Calculated properties

hydroxylated bixbyite Y2O3(111) substrate with 3.1 × 10¹⁴ bridging OH groups/cm², surface Y atom (bonded to 6 O, and to Cl of the adsorbate; 1.5 Å below the adsorbate-free surface's top heavy atom; one of 4 alike) beside reacted HfCl4 (split into Cl3Hf (on O and Y) and Cl (on Y)), adsorbed at a surface density of 0.52 × 10¹⁴ per cm² by PBEsol ΔSCF on r2SCAN+rVV10 geometries (remark: its lab check passed, but had no case like this; its calibration, in a metal, may not carry over; other products may be lower; less sure for a transition metal in a compound) → Y 3d5/2 core ionization energy (relative to the vacuum level of the surface with no adsorbate, calibrated using one experimental peak) 160.25 eV